First-principles data

4H-SiC (P63mc), Nb on Si's site, 4H polytype, charge 0, spin 1/2, on the quasi-cubic site of Si, about C1 symmetry, nucleus: C with 3 Si at 1.86 to 1.87 Å and 1 Nb at 2.12 Å, 2.12 Å from the atom with the most spin | r2SCAN on HSE06 geometries (remark: not fully relaxed) | net spin on the atom (in its Voronoi cell): 0.029 electrons
second intermediate in the aqueous cleavage of the Ge-O bond of Ge(GeH3)(OH)2-OGeH3 (a cluster model of germanium's native oxide) by H2O2 (keeping its O-O bond), 3 further explicit waters, etchant at 1 mol/L, associative path; at this point: adduct | B3LYP-D4/C-PCM | Ge-O distance (bond to the leaving group): 2.139 Å
the gas-phase protolysis Al(CH3CH(CH3)O)(CH3)2 + CH3CH2OH → Al(CH3CH(CH3)O)(CH3CH2O)(CH3) + CH4 | transition-state theory with Eckart tunneling on PBE0-D3(BJ)//ωB97X-D3(BJ) (remark: the same calculation in ωB97M-V missed its lab check on rates; overstated, as the saddle lies below the reactants) | log10 of the rate constant in cm³ molecule⁻¹ s⁻¹ (100 °C, high-pressure limit): -13.1 | log10 of the rate constant in cm³ molecule⁻¹ s⁻¹ (200 °C, high-pressure limit): -13.7 | log10 of the rate constant in cm³ molecule⁻¹ s⁻¹ (300 °C, high-pressure limit): -14.1 | log10 of the rate constant in cm³ molecule⁻¹ s⁻¹ (400 °C, high-pressure limit): -14.3
α-quartz silica (P3_221), C substitutional on Si adjacent to an O-site vacancy, net spin 0 μB at charge 0 and 1 μB at charge -1, in a metastable form at charge 0 | HSE06 (remark: it has rearranged away from the named sites) | transition level above valence band (0/-1): 5.20 eV | transition level below conduction band (0/-1): 2.62 eV
the reaction Ti(CH3)2Cp2* + H* → Ti(CH3)2(Cp)* + CpH* on N/Ti-terminated TiN(100) | RPBE//rev-vdW-DF2 (remark: this method puts whole depositions too far uphill) | reaction energy (each species adsorbed separately): 0.05 eV
shorted metal-ferroelectric-metal structure of Pca2_1 Hf0.5Zr0.5O2(001) with O-terminated RuO2(100) as top and bottom electrodes, 8 cation planes thick, ordered alloy, rutile RuO2 strained to fit the film, abrupt single-domain model, polarization counted from cubic fluorite, with 1/2 O added and 1/2 H added for each outermost cation at its top interface, polarized toward the top interface | LDA on r2SCAN+rVV10 geometries (remark: not checked against measurements; an energy is sensitive to spin; the reference film became distorted at an interface; includes any change in the interface's reconstruction) | energy change from the stoichiometric interface (relative to O2 and H2 at 0 K, uncorrected): -2.76 eV per OH added
clean aluminum (111) surface, reaction CoCp(CO)2 → Co(C5H5)(CO)* + CO* (dissociative adsorption), 1.10 nm² cell | transition-state theory on RPBE//r2SCAN+rVV10 (remark: r2SCAN+rVV10 missed its lab check on barriers; a higher saddle may lie on the way) | log10 of the rate of crossing the barrier in s⁻¹ (from the gas at 1 Torr, per free site, 300 °C): -7.9 | log10 of the rate of crossing the barrier in s⁻¹ (from the gas at 1 Torr, per free site, 400 °C): -6.6 | log10 of the rate constant of crossing the barrier in s⁻¹ (from the adsorbed state, 100 °C): 0.2
Al2 As1 Sb1 (P-4m2), Ge substitutional on Sb, an ordered alloy, in the growth that favours it most, with chemical potentials relative to the elements of 0 eV for Ge and -0.48 eV for Sb | r2SCAN+rVV10 with HSE06 band edges (remark: the defect may not keep this charge in a larger cell; not checked against measurements) | formation energy with Fermi level at valence band top (charge +1): 1.25 eV
amorphous In-Ga-Zn oxide (In:Ga:Zn = 1:3:6), O atom (neighbours Ga at 1.77 Å (which has 4 O), Ga at 1.91 Å (4 O), Zn at 2.07 Å (4 O); 2.45 Å from the defect) at interstitial H (charge -1; as H on metal; nearest metals Zn at 1.7 Å, Ga at 1.7 Å, Zn at 2.5 Å, Zn at 2.9 Å and Zn at 3.1 Å) | HSE06 ΔSCF on r2SCAN geometries (remark: not checked against measurements; a learned potential made the glass; usually not the lowest form at this charge; without the cell's charged background, about 0.2 eV higher per unit of positive charge) | core-level O 1s binding-energy shift (relative to its element's mean in the defect-free film): -0.43 eV
bare Ge(100), with buckled dimers (p(2×2)), band of the antisymmetric deformation of CH3 bonded to Si (mixed with the umbrella of CH3 bonded to N; 6 modes per cell) at the reacting site after the step SiMe3(NMe2) → SiMe3* + NMe2*, 1.3 nm² cell | r2SCAN+rVV10 (remark: the product may have lower forms) | harmonic wavenumber of the band's lowest mode: 1422 cm-1 | harmonic wavenumber of the band's highest mode: 1445 cm-1
hydroxylated β-Ga2O3(010) with a terminal-OH coverage of 5.8 per nm² and a bridging-OH coverage of 5.8 per nm², reaction O-GaCl2* + H2O → O-GaCl(OH)* + HCl (co-reactant's ligand exchange; following O-H* + GaCl3 → O-GaCl2* + HCl; the grafted Ga is bonded to one O and two OH of the surface), 1.37 nm² cell | transition-state theory on rev-vdW-DF2//r2SCAN+rVV10 (remark: r2SCAN+rVV10 missed its lab check on barriers; the barrier may be largely the molecule's release from another site; the saddle may be that of another motion) | log10 of the rate constant of crossing the barrier in s⁻¹ (from the adsorbed state, 300 °C): 2.6 | log10 of the rate constant of crossing the barrier in s⁻¹ (from the adsorbed state, 400 °C): 4.0
homogeneous gas reaction in which TaH3F2 and BH3 swap ligands to yield TaH4F and BH2F | CCSD(T)//ωB97X-D3(BJ) (remark: not checked against measurements) | reaction enthalpy at 298 K: 88.9 kJ/mol